{"compound": "B1 Ba1 Cu1 Gd1 O5", "space_group": "P4bm, no. 100", "system": "neutral oxygen monovacancy (V_{O})", "method": "DFT (r2SCAN)", "change in total supercell magnetisation on introducing a vacancy [μ_B]": 0.00}
{"compound": "Au2 Ga2 Sr1", "space_group": "P4/nmm, no. 129", "system": "neutral gallium monovacancy (V_{Ga})", "method": "DFT (r2SCAN)", "change in total supercell magnetisation on introducing a vacancy [μ_B]": 0.00}
{"compound": "Sb1 Sc3 Te2", "space_group": "R-3m, no. 166", "system": "neutral scandium monovacancy (V_{Sc})", "method": "r²SCAN+rVV10", "change in total supercell magnetisation on introducing a vacancy [μ_B]": 0.00}
{"compound": "cubic perovskite strontium titanium trioxide", "system": "neutral oxygen monovacancy (V_{O})", "method": "DFT (r2SCAN)", "change in total supercell magnetisation on introducing a vacancy [μ_B]": 0.00}
{"compound": "Au2 Ge2 Sr1", "space_group": "I4/mmm, no. 139", "system": "neutral strontium monovacancy (V_{Sr})", "method": "DFT (LDA)", "change in total supercell magnetisation on introducing a vacancy [μ_B]": 0.00}
{"compound": "N4 Y1 Zr3", "space_group": "R-3m, no. 166", "system": "neutral nitrogen monovacancy (V_{N})", "method": "DFT (r2SCAN)", "change in total supercell magnetisation on introducing a vacancy [μ_B]": 0.00}
{"compound": "Ir1 Na1 O4 Y1", "space_group": "Amm2, no. 38", "system": "neutral oxygen monovacancy (V_{O})", "method": "DFT (r2SCAN)", "change in total supercell magnetisation on introducing a vacancy [μ_B]": -0.27}
{"compound": "Ag2 Mg1 Si1 Te4", "space_group": "I-42m, no. 121", "system": "neutral silver monovacancy (V_{Ag})", "method": "r²SCAN+rVV10", "change in total supercell magnetisation on introducing a vacancy [μ_B]": 0.00}
{"compound": "Al6 Ca4 O12 S1", "space_group": "I-43m, no. 217", "system": "neutral aluminum monovacancy (V_{Al})", "method": "DFT (r2SCAN)", "change in total supercell magnetisation on introducing a vacancy [μ_B]": 1}
{"compound": "Lu1 O6 Ta1 Ti1", "space_group": "P21/c, no. 14", "system": "neutral oxygen monovacancy (V_{O})", "method": "DFT (r2SCAN)", "change in total supercell magnetisation on introducing a vacancy [μ_B]": 0.00}
{"compound": "Ag5 Al7 Ba1", "space_group": "Imm2, no. 44", "system": "neutral aluminum monovacancy (V_{Al})", "method": "DFT (r2SCAN)", "change in total supercell magnetisation on introducing a vacancy [μ_B]": 0.00}
{"compound": "lanthanum iron oxide perovskite", "space_group": "Pnma, no. 62", "system": "neutral oxygen monovacancy (V_{O})", "method": "DFT (r2SCAN)", "change in total supercell magnetisation on introducing a vacancy [μ_B]": 0.00}